Crystal	System	Theory	Remark	Result
otherwise clean Si(001)-2×1 with rebonded SB steps	reaction GeH3* → GeH2* + H* (decomposition of an adsorbed fragment; the group's H moves to a surface Si atom that is two bonds from its site, and its Ge atom bonds to a surface Si atom that is bonded to its site) at two neighbouring rebonded atoms at a step's foot (Si-GeH3 and Si-H), 4.73 nm² cell	transition-state theory on RPBE//r2SCAN+rVV10	r2SCAN+rVV10 missed its lab check on barriers; a bare dimer is flat rather than buckled in some state; a spin crossing wasn't calculated; its electronic state is in doubt; the steps were kept buckled, though a level form with spins is lower in some methods	log10(k/s⁻¹) at 400 °C 8.9; log10(k/s⁻¹) at 600 °C 9.8; log10(k/s⁻¹) at 800 °C 10.4; log10(k/s⁻¹) at 1000 °C 10.8
otherwise bare Ge(001)-(2×1)	reaction CH2* → CH* + H* (decomposition of an adsorbed fragment; the group's H moves to a surface Ge atom that is bonded to its site) bridging neighbouring atoms of two dimers in one row (Ge and Ge), 2.56 nm² cell	transition-state theory on rev-vdW-DF2//r2SCAN+rVV10	r2SCAN+rVV10 missed its lab check on barriers; the surface rearranged as it relaxed	log10(k/s⁻¹) at 300 °C -8.5; log10(k/s⁻¹) at 400 °C -5.2; log10(k/s⁻¹) at 500 °C -2.8
otherwise clean GaSb(110) surface	reaction AsH2C(CH3)3(g) + Cl* → AsHC(CH3)3* + HCl(g) (exchange with a surface group; the molecule's H atom bonds to the surface group's Cl atom, and the rest of the molecule stays on the surface) at a surface Ga atom, a neighbouring Sb bears H, 1.58 nm² cell	transition-state theory on RPBE//r2SCAN+rVV10	not checked against measurements	lg(k/s⁻¹), adsorbed state → TS, at 400 °C 5.6
otherwise clean Si(001)-(2×1)	reaction F* + H* → HF(g) (recombinative desorption) at neighbouring atoms of two dimers in one row (Si-F and Ge-H), 2.36 nm² cell	transition-state theory on rev-vdW-DF2//r2SCAN+rVV10	r2SCAN+rVV10 missed its lab check on barriers; the reference surface relaxed to a lower form	log10 of the barrier-crossing rate constant (k in s⁻¹) at 400 °C -1.8; log10 of the barrier-crossing rate constant (k in s⁻¹) at 600 °C 1.7; log10 of the barrier-crossing rate constant (k in s⁻¹) at 800 °C 3.8; log10 of the barrier-crossing rate constant (k in s⁻¹) at 1000 °C 5.3
otherwise clean Si(001)-2×1, with one P atom just under the site	reaction SiH2Cl* → SiH2* + Cl* (decomposition of an adsorbed fragment; the group's Cl moves to a surface Si atom that is three or more bonds from its site, and its Si atom bonds to a surface Si atom that is two bonds from its site) at the two atoms of one dimer (Si-SiH2Cl and Si-Cl), 2.36 nm² cell	transition-state theory on RPBE//r2SCAN+rVV10	r2SCAN+rVV10 missed its lab check on barriers; the reference surface relaxed to a lower form; this method's largest rise lies between other states	common logarithm of the rate constant in s⁻¹ for going from the path's initial state over the barrier at 400 °C 9.5; common logarithm of the rate constant in s⁻¹ for going from the path's initial state over the barrier at 600 °C 10.1; common logarithm of the rate constant in s⁻¹ for going from the path's initial state over the barrier at 800 °C 10.4; common logarithm of the rate constant in s⁻¹ for going from the path's initial state over the barrier at 1000 °C 10.6
(0001)-oriented beta-Si3N4 with surface concentrations of 6.0 NH2/nm2 and 6.0 NH/nm2	reaction N-SiH2(NEt2)* + N2H4 → N-SiH2(NHNH2)* + HNEt2 (co-reactant's ligand exchange; following N-H* + SiH2(NEt2)2 → N-SiH2(NEt2)* + HNEt2; the grafted Si is bonded to one NH of the surface), 1.50 nm² cell	transition-state theory on HSE06-D3(BJ)//r2SCAN+rVV10	r2SCAN+rVV10 missed its lab check on barriers	log10(kf/s⁻¹) at 300 °C starting from the adsorbed pre-reaction complex 0.1; log10(kf/s⁻¹) at 400 °C starting from the adsorbed pre-reaction complex 1.8
RuAl(110) with 4.0 Cl per nm² on its terrace	etch step *RuCl + *Cl → RuCl2(g) (the Ru is an adatom, and takes Cl from the terrace), 1.00 nm² cell	transition-state theory on rev-vdW-DF2//r2SCAN+rVV10	not checked against measurements; its electronic state is in doubt; r2SCAN+rVV10's magnetism here may be an artefact; the products lie above the transition state	log10(k/s⁻¹) for barrier crossing at 25 °C -0.1; log10(k/s⁻¹) for barrier crossing at 250 °C 5.7; log10(k/s⁻¹) for barrier crossing at 600 °C 8.8
chlorinated α-Al2O3(0001) with surface densities of 5.1 nm⁻² terminal Cl and 5.1 nm⁻² bridging OH	reaction O-H* + Zr(NMe2)4 → O-Zr(NMe2)3* + HNMe2 (first ligand exchange), 1.37 nm² cell	transition-state theory on ωB97M-V//r2SCAN+rVV10	r2SCAN+rVV10 missed its lab check on barriers; a higher saddle may lie on the way; a lower path may exist	log10 of the rate constant in s⁻¹ from an intermediate at 100 °C -33.9; log10 of the rate constant in s⁻¹ from an intermediate at 200 °C -24.0; log10 of the rate constant in s⁻¹ from an intermediate at 300 °C -17.6; log10 of the rate constant in s⁻¹ from an intermediate at 400 °C -13.0
hydroxylated HfO2 (monoclinic) (001), 7.6 bridging OH/nm^2	reaction O-H* + Ta(NMe2)5 → O-Ta(NMe2)4* + HNMe2 (first ligand exchange), 1.06 nm² cell	transition-state theory on HSE06-D3(BJ)//r2SCAN+rVV10	r2SCAN+rVV10 missed its lab check on barriers; crowded by its periodic images	lg(k/s⁻¹), adsorbed state → TS, at 100 °C 10.5; lg(k/s⁻¹), adsorbed state → TS, at 200 °C 10.8; lg(k/s⁻¹), adsorbed state → TS, at 300 °C 11.1; lg(k/s⁻¹), adsorbed state → TS, at 400 °C 11.2
hydroxylated wurtzite ZnO(0001), with 5.6 bridging OH per nm²	reaction O-H* + O-ZnMe* → (O)2Zn* + CH4 (later ligand exchange; following O-H* + ZnMe2 → O-ZnMe* + CH4; the grafted Zn is bonded to one O and one OH of the surface), 1.08 nm² cell	transition-state theory on r2SCAN+rVV10	this method missed its lab check on barriers; may be largely strain; the polar slab has an unscreened field	log10 of the barrier-crossing rate constant (k in s⁻¹) at 100 °C -7.1; log10 of the barrier-crossing rate constant (k in s⁻¹) at 200 °C -3.1; log10 of the barrier-crossing rate constant (k in s⁻¹) at 300 °C -0.5; log10 of the barrier-crossing rate constant (k in s⁻¹) at 400 °C 1.3
NH2/H-terminated GaN(10-10) (one NH2 per surface Ga, one H per surface N)	reaction N-GaCl2* + NH3 → N-GaCl(NH2)* + HCl (co-reactant's ligand exchange; following N-H* + GaCl3 → N-GaCl2* + HCl; the grafted Ga is bonded to one N and one NH2 of the surface), 0.99 nm² cell	transition-state theory on rev-vdW-DF2//r2SCAN+rVV10	r2SCAN+rVV10 missed its lab check on barriers; a higher saddle may lie on the way; the products lie above the transition state	log10(kf/s⁻¹) at 300 °C starting from the adsorbed pre-reaction complex 4.9; log10(kf/s⁻¹) at 400 °C starting from the adsorbed pre-reaction complex 5.8
(101) face of α-cristobalite (SiO2) bearing 4.9 single silanols (≡Si–OH) per square nanometre	reaction O-H* + Ti(OtBu)4 → O-Ti(OtBu)3* + tBuOH (first ligand exchange), 1.63 nm² cell	transition-state theory on r2SCAN+rVV10	this method missed its lab check on barriers	log10(kf/s⁻¹) at 100 °C starting from the adsorbed pre-reaction complex 7.7; log10(kf/s⁻¹) at 200 °C starting from the adsorbed pre-reaction complex 8.8; log10(kf/s⁻¹) at 300 °C starting from the adsorbed pre-reaction complex 9.5; log10(kf/s⁻¹) at 400 °C starting from the adsorbed pre-reaction complex 10.0
clean amorphous InGaZnO4 surface	reaction AlMe2(OiPr) → AlMe(OiPr)* + Me* (dissociative adsorption), 1.16 nm² cell	transition-state theory on HSE06-D3(BJ)//r2SCAN+rVV10	r2SCAN+rVV10 missed its lab check on barriers; a lower path may exist; one patch of a glass that a learned potential made	log10(kf/s⁻¹) at 100 °C starting from the adsorbed pre-reaction complex 6.1; log10(kf/s⁻¹) at 200 °C starting from the adsorbed pre-reaction complex 7.3; log10(kf/s⁻¹) at 300 °C starting from the adsorbed pre-reaction complex 8.1; log10(kf/s⁻¹) at 400 °C starting from the adsorbed pre-reaction complex 8.7
otherwise clean GaAs(110)	reaction H* + H* → H2(g) (recombinative desorption) at two bonded surface atoms (Al-H and As-H), 1.35 nm² cell	transition-state theory on RPBE//r2SCAN+rVV10	r2SCAN+rVV10 missed its lab check on barriers; a higher saddle may lie on the way	log10(k/s⁻¹) at 400 °C 5.0; log10(k/s⁻¹) at 550 °C 6.5; log10(k/s⁻¹) at 700 °C 7.5
hydroxylated anatase TiO2(001) with 4.7×10¹⁴ cm⁻² terminal OH groups	reaction O-H* + O-TiI3* → (O)2TiI2* + HI (later ligand exchange; following O-H* + TiI4 → O-TiI3* + HI; the grafted Ti is bonded to one O and one OH of the surface), 1.28 nm² cell	transition-state theory on HSE06-D3(BJ)//r2SCAN+rVV10	r2SCAN+rVV10 missed its lab check on barriers	log10(k/s⁻¹) at 100 °C 8.0; log10(k/s⁻¹) at 200 °C 8.8; log10(k/s⁻¹) at 300 °C 9.4; log10(k/s⁻¹) at 400 °C 9.8
β-phase Ga2O3(010) surface after hydroxylation, with areal densities of 5.8 nm⁻² for terminal OH and 5.8 nm⁻² for bridging OH	reaction O-SnMe(NMe2)2* + H2O → O-SnMe(NMe2)(OH)* + HNMe2 (co-reactant's ligand exchange; following O-H* + SnMe(NMe2)3 → O-SnMe(NMe2)2* + HNMe2; the grafted Sn is bonded to one O and one OH of the surface), 1.37 nm² cell	transition-state theory on HSE06-D3(BJ)//r2SCAN+rVV10	r2SCAN+rVV10 missed its lab check on barriers; a higher saddle may lie on the way; the barrier may be largely the molecule's release from another site	lg(k/s⁻¹), adsorbed state → TS, at 300 °C 6.2; lg(k/s⁻¹), adsorbed state → TS, at 400 °C 7.1
hydroxylated rutile SnO2(110) with 4.7 terminal OH and 4.7 bridging OH per nm²	reaction O-H* + GaCl3 → O-GaCl2* + HCl (first ligand exchange), 1.29 nm² cell	transition-state theory on HSE06-D3(BJ)//r2SCAN+rVV10	r2SCAN+rVV10 missed its lab check on barriers; a lower path may exist; other bonds change too; sensitive to the slab's thickness; the products lie above the transition state	lg(k/s⁻¹), adsorbed state → TS, at 100 °C -2.1; lg(k/s⁻¹), adsorbed state → TS, at 200 °C 1.1; lg(k/s⁻¹), adsorbed state → TS, at 300 °C 3.2; lg(k/s⁻¹), adsorbed state → TS, at 400 °C 4.7
bare Ta(110)	reaction Et* + H* → C2H6 (ligand's removal by adsorbed hydrogen; following C2H6 → Et* + H*), 1.23 nm² cell	transition-state theory on RPBE//r2SCAN+rVV10	not checked against measurements	log10(k/s⁻¹) at 100 °C -9.0; log10(k/s⁻¹) at 200 °C -4.1; log10(k/s⁻¹) at 300 °C -1.0; log10(k/s⁻¹) at 400 °C 1.2
otherwise clean AlAs(110) surface	reaction Ga(C2H5)2* → GaC2H5* + H* + C2H4(g) (β-hydride elimination; the group's β H atom goes to a surface Al atom that is three or more bonds from its site) at two bonded surface atoms (Al-H and As-Ga(C2H5)2), 1.36 nm² cell	transition-state theory on ωB97M-V//r2SCAN+rVV10	not checked against measurements	log10(k/s⁻¹) at 400 °C 2.0; log10(k/s⁻¹) at 550 °C 3.9; log10(k/s⁻¹) at 700 °C 5.3
bare (11-20) face of AlN	reaction B(C2H5)3(g) → B(C2H5)2* + C2H5* (dissociative adsorption; B(C2H5)2 goes to the N atom and C2H5 to the Al atom) at two bonded surface atoms (bare Al and bare N), 1.07 nm² cell	transition-state theory on r2SCAN+rVV10	this method missed its lab check on barriers	log10(kf/s⁻¹) at 1100 °C starting from the adsorbed pre-reaction complex 11.3; log10(kf/s⁻¹) at 1350 °C starting from the adsorbed pre-reaction complex 11.6; log10(kf/s⁻¹) at 1600 °C starting from the adsorbed pre-reaction complex 11.8
InF3(01-12) surface	ligand transfer F* + GaCl3 → Cl* + GaFCl2, which hands Cl to a top In atom (originally bonded to 6 F), 1.17 nm² cell	transition-state theory on RPBE//r2SCAN+rVV10	r2SCAN+rVV10 missed its lab check on barriers; a higher saddle may lie on the way	log10 of the rate coefficient in s⁻¹ for crossing the activation barrier from the adsorbed state, 150 °C -1.2; log10 of the rate coefficient in s⁻¹ for crossing the activation barrier from the adsorbed state, 250 °C 1.2; log10 of the rate coefficient in s⁻¹ for crossing the activation barrier from the adsorbed state, 350 °C 2.9